Cu₂SiSe₂Te (space group Imm2) by PET-MAD-S 1.6 (machine-learned potential) → shear modulus (Hill average) 27.43 GPa, Young's modulus (Hill average) 71.98 GPa, Poisson's ratio (Hill average) 0.312, longitudinal speed of sound in a polycrystal 4.301 km/s, transverse speed of sound in a polycrystal 2.247 km/s, elastic Debye temperature 265.3 K
Sn₅GeSe₆ (space group C2/m) by r²SCAN → calculated band gap 0.0 eV
CoW (space group Pm-3m) by HSE12s (remark: not the ground state) → density of states within about 0.2 eV of the Fermi level 0.467 states/eV per atom, spin polarisation near the Fermi level 2.02 %, largest spin moment on one atom 2.138 μB
TaVW₄Mo₂ (space group P4̄m2) by r2SCAN+D3(BJ) → volume 16 Å³ per atom
WOBr₃ (space group C2/m), uniaxially strained by -2% along [100] by r2SCAN+rVV10 → longest distance from Br to its first shell of neighbours 2.638 Å
RuBr₃ (space group C2/m) by rVV10 → calculated band gap 0.0 eV
K₃Li₃P₂ (space group R3̄m) by PBEsol+D3(BJ) → formation energy -0.5 eV per atom
B2 CoZr (space group Pm-3m) by r²SCAN (remark: not the ground state; without LO-TO splitting) → highest zone-center phonon 194 cm⁻¹
Cs₂HgSe (space group Fm3̄m) by HSE06 → calculated smallest direct gap 2.610 eV
ZrAlC₂ (space group P4/mmm) by r²SCAN → formation energy -0.1 eV per atom
BaZrAs₂ (space group P6₃/mmc) by MS-PBEl → volume 27 Å³ per atom
ThSe2Cl2 (space group C2/m), -1.5% biaxial strain in the (001) plane by MACE-MPA-0+D3(BJ) (machine-learned potential) → volume 28 Å³ per atom
ZrNi₆Al (space group P4/mmm) by TM → volume 12 Å³ per atom
V5Mg (space group Cmmm) by HSE06 → lowest optical phonon at the zone centre (negative if imaginary) 136.2 cm⁻¹
CaCo₂Ge₂ (space group I4/mmm) by rev-vdW-DF2 → volume 16 Å³ per atom
Sr2SeH2 (space group I4/mmm) by LDA (remark: doubtful) → hole mass (harmonic mean over directions) 0.879 m_e